DFT results

When PbBr₃ (space group C2/m) is calculated with r²SCAN+rVV10, the average electron effective mass is 1.90 mₑ.